Simulation summary

Q: What does LDA give for VPd2 in Immm?
A: The heat of formation is -0.32 eV atom⁻¹.

Q: What does MACE-MPA-0 (machine-learned potential) give for Zr6CN2 in P-31m?
A: The heat of formation is -1.06 eV atom⁻¹.

Q: What does r2SCAN give for AgAuCu2Co2Sn2 in Pmmm ((1+1) SL)?
A: The heat of formation is 0.22 eV atom⁻¹.

Q: What does WC give for AuB2 in P6/mmm?
A: The heat of formation is 0.68 eV atom⁻¹.

Task: estimate the PET-OMat-S (machine-learned potential) result for SrCaMgH6 in P-3m1 ((2+2) SL).
Answer: heat of formation -0.43 eV atom⁻¹

Task: estimate the PBEsol result for Al2AsP in P-6m2 ((1+1) SL).
Answer: heat of formation -0.33 eV atom⁻¹

Task: estimate the PET-MAD-S 1.6 (machine-learned potential) result for Cs2AgCuTe2 in P-6m2.
Answer: heat of formation -0.74 eV atom⁻¹

Task: estimate the r2SCAN result for MnCoPtAl in F-43m (remark: doubtful: it includes the strain energy of another functional's geometry).
Answer: heat of formation -0.74 eV atom⁻¹

Task: estimate the PBEsol result for Mg2YLuAu4Zn4 in P2/c ((2+2) SL).
Answer: heat of formation -0.56 eV atom⁻¹

Task: estimate the PET-OMAD-S (machine-learned potential) result for Zr4RhAg in Cmmm.
Answer: heat of formation -0.31 eV atom⁻¹

Q: What does r2SCAN give for AgAuCu4 in C2/m ((2+2) SL)?
A: The heat of formation is 0.03 eV atom⁻¹.

Q: What does SevenNet-l3i5 (machine-learned potential) give for uranium oxide telluride in P4/nmm?
A: The heat of formation is -2.03 eV atom⁻¹.

Task: estimate the r2SCAN+D3(BJ) result for TaPtSe4 in P-3m1 ((1+1) SL).
Answer: heat of formation -0.65 eV atom⁻¹

Task: estimate the r2SCAN-L result for BaCuAs in Cmcm (remark: doubtful: it includes the strain energy of another functional's geometry).
Answer: heat of formation -0.85 eV atom⁻¹

Task: estimate the r2SCAN result for FeCoSi in Pnma (remark: doubtful: it relaxed to a cell whose proportions differ from the given one's by over 8%).
Answer: heat of formation -0.29 eV atom⁻¹

Task: estimate the rVV10 result for HfTaTeSSe2 in Pm ((2+2) SL).
Answer: heat of formation -0.94 eV atom⁻¹

Q: What does r2SCAN give for ScInAl2Sb4 in P3m1 ((2+2) SL)?
A: The heat of formation is -0.23 eV atom⁻¹.

Q: What does PBEsol give for PdCuTe4 in P2/m?
A: The heat of formation is -0.20 eV atom⁻¹.

Q: What does LDA give for Hf3Pt2Ni in P2_1/m (remark: doubtful: it includes the strain energy of another functional's geometry)?
A: The heat of formation is -0.91 eV atom⁻¹.

Task: estimate the PET-MAD-S 1.6 (machine-learned potential) result for Zr2WSiGe in P2/m ((4+4) SL).
Answer: heat of formation -0.70 eV atom⁻¹

Q: What does PBEsol give for BaPbTi2S6 in P4/mmm ((1+1) SL)?
A: The heat of formation is -1.28 eV atom⁻¹.

Task: estimate the BLYP result for WAl5 in P6_322.
Answer: heat of formation -0.17 eV atom⁻¹

Task: estimate the r2SCAN+SOC result for Sc4Cu2ZnAl in R-3m (remark: doubtful: it includes the strain energy of another functional's geometry).
Answer: heat of formation -0.36 eV atom⁻¹

Q: What does PBEsol give for La2ZnCdSi2 in Imm2 (1 + 1 superlattice)?
A: The heat of formation is -0.58 eV atom⁻¹.

Task: estimate the PET-OMAD-S (machine-learned potential) result for Ca4AgAuN2 in C2/m ((2+2) SL).
Answer: heat of formation -0.76 eV atom⁻¹

Task: estimate the PET-OMat-S (machine-learned potential) result for Zn2SSe in I-42d.
Answer: heat of formation -0.76 eV atom⁻¹

Q: What does AM05 give for Co3Ru3Al5Ge in Cmm2 ((1+1) SL) (remark: doubtful: it includes the strain energy of another functional's geometry)?
A: The heat of formation is -0.58 eV atom⁻¹.

Task: estimate the PBEsol result for LaYIr2AlGa2 in Cm ((1+1) SL).
Answer: heat of formation -0.75 eV atom⁻¹

Task: estimate the r2SCAN result for Ta2SiGe3 in Amm2.
Answer: heat of formation -0.19 eV atom⁻¹

Task: estimate the r2SCAN result for YZrCoNiAl in Pmm2 ((1+1) SL).
Answer: heat of formation -0.40 eV atom⁻¹

As measured, ZrSiO4 (zircon, I41/amd) has a formation enthalpy of -2033.4 kJ/mol.
Task: estimate the AM05 result for reidite (zirconium(IV) silicate) in I4_1/a.
Answer: heat of formation -3.19 eV atom⁻¹

Task: estimate the r2SCAN result for HfV2As in Cmcm.
Answer: heat of formation -0.58 eV atom⁻¹